At the r2SCAN level, Rh2Zn2H (Cmce) shows a volumetric mass density of 9.86 g cm⁻³, a ΔE vs. competing phases of 31 meV/atom, an E_coh per atom of 3.55 eV/atom and a density of states at the Fermi energy of 0.26 per eV per atom.